## tetragonal Hg₂Na₂CsF₇ [I4/mmm, #139]
r2SCAN results
r2SCAN band gap before spin-orbit correction: 1.58 eV

## monoclinic Sr₃As₁₄ [P2₁/c, #14]
r2SCAN results
r2SCAN band gap before spin-orbit correction: 1.31 eV

## monoclinic Cd₂Rb₂PoO₆ [C2/m, #12]
r2SCAN results
r2SCAN band gap before spin-orbit correction: 1.46 eV

## C24H34N2O12 [P-1]
r2SCAN results
r2SCAN band gap before spin-orbit correction: 2.19 eV

## rhombohedral GeAt₂ [R3̄m, #166]
r2SCAN results
r2SCAN band gap before spin-orbit correction: 1.48 eV

## orthorhombic SnScF₅ [Immm, #71]
r2SCAN results
r2SCAN band gap before spin-orbit correction: 3.38 eV

## monoclinic ordered SrBr₁.₅Cl₀.₅ [C2/m, #12]
r2SCAN results
r2SCAN band gap before spin-orbit correction: 5.21 eV

## monoclinic InSe₂H [Cc, #9]
r2SCAN results
r2SCAN band gap before spin-orbit correction: 1.07 eV

## Li3SrVN3 [R-3]
r2SCAN results
r2SCAN band gap before spin-orbit correction: 2.52 eV

## rhombohedral InBi₃Na₄S₈ [R3̄m, #166]
r2SCAN results
r2SCAN band gap before spin-orbit correction: 1.63 eV

## orthorhombic HfSe₂Cl₁₂ [Fdd2, #43]
r2SCAN results
r2SCAN band gap before spin-orbit correction: 3.22 eV

## rhombohedral Cu₃K₂RbP₂ [R3̄m, #166]
r2SCAN results
r2SCAN band gap before spin-orbit correction: 1.46 eV

## monoclinic PtSr₈Si₂O₁₄ [C2, #5]
r2SCAN results
r2SCAN band gap before spin-orbit correction: 2.72 eV

## monoclinic C₇H₅O₂Cl [P2₁, #4]
r2SCAN results
r2SCAN band gap before spin-orbit correction: 2.65 eV

## hexagonal Sc₂TlKS₄ [P6̄m2, #187]
r2SCAN results
r2SCAN band gap before spin-orbit correction: 1.74 eV

## monoclinic CH₄MoN₂O₄ [P2/c, #13]
r2SCAN results
r2SCAN band gap before spin-orbit correction: 3.23 eV

## C11H12O6 [P-1]
r2SCAN results
r2SCAN band gap before spin-orbit correction: 3.27 eV

## orthorhombic CuAsS₂ [Pnma, #62]
r2SCAN results
r2SCAN band gap before spin-orbit correction: 0.50 eV

## tetragonal Cd₂Tl₃F₇ [I4/mmm, #139]
r2SCAN results
r2SCAN band gap before spin-orbit correction: 4.15 eV

## orthorhombic UK₂OSe₃ [Immm, #71]
r2SCAN results
r2SCAN band gap before spin-orbit correction: 0.56 eV

## trigonal SrBaH₃Br [P3m1, #156]
r2SCAN results
r2SCAN band gap before spin-orbit correction: 2.60 eV

## monoclinic TaCaNa₅P₄ [Cc, #9]
r2SCAN results
r2SCAN band gap before spin-orbit correction: 1.72 eV

## tetragonal MoCdTeO₆ [P4̄2₁m, #113]
r2SCAN results
r2SCAN band gap before spin-orbit correction: 3.47 eV
experiment: band gap = 3.59 eV (tetragonal)

## rhombohedral Rb₄GeBr₆ [R3̄c, #167]
r2SCAN results
r2SCAN band gap before spin-orbit correction: 3.86 eV

## triclinic C₂₅H₃₂N₂O₇ [P1, #1]
r2SCAN results
r2SCAN band gap before spin-orbit correction: 4.19 eV

## TlAl3S5 [C2/m]
r2SCAN results
r2SCAN band gap before spin-orbit correction: 2.30 eV

## monoclinic CuPO₄ [Cc, #9]
r2SCAN results
r2SCAN band gap before spin-orbit correction: 0.79 eV

## C8H2O3Br2 [P-1]
r2SCAN results
r2SCAN band gap before spin-orbit correction: 2.60 eV

## orthorhombic Ce₂K₂S₅ [Cmce, #64]
r2SCAN results
r2SCAN band gap before spin-orbit correction: 0.71 eV

## triclinic PdAsF₆Br [P1, #1]
r2SCAN results
r2SCAN band gap before spin-orbit correction: 0.28 eV

## triclinic C₁₈H₁₆Cl₂N₂O₁₀ [P1̄, #2]
r2SCAN results
r2SCAN band gap before spin-orbit correction: 1.64 eV

## monoclinic Hg₂TeO₄ [C2/c, #15]
r2SCAN results
r2SCAN band gap before spin-orbit correction: 2.08 eV